BiSbSeTe2 [R3m, No. 160] by PBE+D3(BJ) (remark: doubtful: the gap is so narrow that the bands may be inverted) => conduction-band effective mass 0.16 m_e
ordered SrHf0.5Ti0.5O3 [I4/m, No. 87] by DFT (PBEsol) (remark: doubtful) => conduction-band effective mass 0.80 m_e
Zn2Cd2Se2STe [Pmm2] by DFT (r2SCAN) => conduction-band effective mass 0.12 m_e
Sn5ZnO6 [Pm, No. 6] by r2SCAN+D3(BJ) => conduction-band effective mass 0.43 m_e
NaLiVBiO6 [R3, No. 146] by AM05 (remark: doubtful) => conduction-band effective mass 0.68 m_e
RbK5F6 [C2/m, No. 12] by DFT (PBE) => conduction-band effective mass 0.54 m_e
GaS [P-6m2, No. 187], two-dimensional (2D) nanosheet, thickness of 4 layers by DFT (LDA) (remark: doubtful) => conduction-band effective mass 0.47 m_e
La2LuScO6 [Pm, No. 6] by RPBE => conduction-band effective mass 0.70 m_e
BiSbSe3 [R3m, No. 160] by GLLB-SC (remark: doubtful: the gap is so narrow that the bands may be inverted) => conduction-band effective mass 0.11 m_e
Ga5P3As2 [R3m] by DFT (PBEsol) => conduction-band effective mass 0.12 m_e
Y3In2Ga2AlN8 [C222, No. 21] by DFT (PBEsol) => conduction-band effective mass 0.19 m_e
Mg2AlTaO6 [Fm-3m, No. 225] by DFT (r2SCAN) => conduction-band effective mass 0.34 m_e
KNaTaNbO6 [R3m] by DFT (PBEsol) (remark: doubtful) => conduction-band effective mass 0.52 m_e
Sb2Se3 [Pnma, No. 62], two-dimensional (2D) nanosheet, thickness of 2 layers by DFT (LDA) => conduction-band effective mass 0.19 m_e
CsRb3K2Br6 [Cmmm, No. 65] by DFT (PBE) => conduction-band effective mass 0.34 m_e
ordered GeSe1.5S0.5 [P1, No. 1] by DFT (PBEsol) => conduction-band effective mass 1.20 m_e